At the HSE level, an As–vacancy defect pair (As_N–V_N) in GaN (gallium nitride) (charge 0, spin 1/2, about Cs symmetry, nucleus: Ga with 4 N at 1.92 to 1.94 Å, 6.19 Å from the atom with the most spin) (remark: the isotropic part lacks core polarization) shows a ⁶⁹Ga principal hyperfine coupling constant (smallest in magnitude) of 51.4 MHz, a ⁶⁹Ga principal hyperfine coupling constant (second largest in magnitude) of 51.6 MHz and a principal value of A(⁶⁹Ga) with the greatest magnitude of 66.4 MHz.